Simulation summary

Q: What does PBE+D3(BJ) give for AsClCuP in P3m1?
A: The bulk modulus is 49 GPa.